1. CH3 on Ir(111) in the presence of preadsorbed EtCp (1.9 ligands/nm²), 1.61 nm² cell: rev-vdW-DF2 shortest C–Ir bond length between adsorbate and surface 2.12 Å, d(C–H) in the adsorbate 1.10 Å